Simulation summary

- C4H7BrINTe2 (space group Cc), -1% uniaxial strain along [001]: DFT (PBEsol) mh* (harmonic average over directions) 2.208 m0, strain energy per atom 0.054 meV per atom, tension-positive uniaxial stress -0.139 GPa
- MgHgZn3Te5 (space group Imm2): rSCAN mh* (harmonic average over directions) 0.246 m0
- CsBe4Bi3 (space group P4/mmm): r2SCAN meta-GGA formation energy from the elements 0.2 eV/atom
- YbMn2Ge2 (space group I4/mmm): SCAN+rVV10 (remark: not the ground state; 4f moments left out) net magnetic moment μ 1.5 μB/atom
- Ba3Be3As2PH3 (space group R3), (10-10) in-plane biaxial strain of +2.4%: TASK computed minimum direct band gap 2.855 eV
- La2PdCuGe2 (space group P-6m2): PET-OMat-S (machine-learned potential) (remark: without LO-TO splitting) top zone-centre optical mode 211 cm-1
- Pd3Ni5 (space group Cmmm): TM computed band gap Eg 0.0 eV
- Cr2NbWN4 (space group P3m1): r2SCAN meta-GGA volume 11 Å3/atom
- La3SnN2 (space group I4/mmm), at 1 GPa: AM05 near-Fermi-level density of states (DOS, window half-width ≈ 0.2 eV) 0.553 states/eV per atom
- InGeP (space group R3m): DFT (PBEsol) formation energy from the elements 0.0 eV/atom
- HfMnRhFe (space group P4/nmm): DFT (PBEsol) net magnetic moment μ 1.1 μB/atom
- KBa2BiO5 (space group Immm), -1.5% (010) biaxial strain, out-of-plane dimension fixed: LAK (remark: doubtful) mh* (harmonic average over directions) 1.861 m0